* bare Cu(111) surface, reaction CoCp2 → C10H9Co* + H* (by C-H scission; CoCp2 = bis(cyclopentadienyl)cobalt) at a full inhibitor layer of aniline (bound by aniline → C6H6N* + ½ H2; 5.4 per nm²), less one molecule per cell,, cell footprint 1.48 nm²: r2SCAN+rVV10 (remark: an unconfirmed saddle) partial charge of the reacting Cu atom at the transition state from Bader analysis 0.19 e, partial charge of the reacting C atom at the transition state from Bader analysis -0.27 e, partial charge of the reacting H atom at the transition state from Bader analysis -0.13 e